* methylated amorphous SiO2 (a model of SiOCH), with 2.8 Si-CH3 and 1.4 OH per nm², reaction O-H* + RuCp2 → O-Ru(C5H5)* + CpH (RuCp2 = bis(cyclopentadienyl)ruthenium) at a full inhibitor layer of bis(dimethylamino)dimethylsilane (bound by SiMe2(NMe2)2 + H* → SiC4H12N* + C2H7N; 0.7 per nm²), 1.45 nm² cell, gas at 10 Pa: transition-state theory on HSE06-D3(BJ)//r2SCAN+rVV10 (remark: not checked against measurements; one patch of a glass that a learned potential made; the slab may have a lower form; with estimated vibrations) Arrhenius activation energy of the reaction from the adsorbed state (250 °C) 2.61 eV, log10 of the rate constant of the reaction from the adsorbed state in s⁻¹ (250 °C) -13.1, log10 of the reverse rate constant in s⁻¹ (250 °C) 7.4, Arrhenius activation energy of desorption of the gaseous product (250 °C) 1.25 eV, log10 of the rate constant of desorption of the gaseous product in s⁻¹ (250 °C) 6.5, log10 of the reaction probability per collision (250 °C) -24.5
* amorphous InGaZnO4 (cooled at 3 K/ps), 96 O atoms, defect-free, quenched sample 5: DFT-r2SCAN (remark: such values missed their lab check; a learned potential made the glass) mean size of the quadrupole coupling C_Q of ¹⁷O (over all) 3.75 MHz, mean size of the quadrupole coupling C_Q of ¹⁷O (over the 50 bonded to 3 metals) 4.55 MHz, mean size of the quadrupole coupling C_Q of ¹⁷O (over the 45 bonded to 4 metals) 2.90 MHz